## Mn3Ru (Cmcm)
r²SCAN results
imaginary part of the dielectric constant due to interband transitions at 0.5 eV: 78
imaginary part of the dielectric constant due to interband transitions at 0.75 eV: 47
imaginary part of the dielectric constant due to interband transitions at 1 eV: 34
imaginary part of the dielectric constant due to interband transitions at 1.25 eV: 29
imaginary part of the dielectric constant due to interband transitions at 1.5 eV: 27
imaginary part of the dielectric constant due to interband transitions at 2 eV: 24